Computed values

[PBEsol] tetragonal MnZnGa₂ [P4/mmm], substitutional Mg impurity at the Mn site (Mg_Mn), substituted fraction x = 1/8: DOS within ~0.4 eV of EF = 0.337 states/eV per atom, spin polarization near the Fermi level = -0.12 %, net spin magnetization integrated over the cell = 3.705 μB, maximum atom-resolved spin moment = 3.098 μB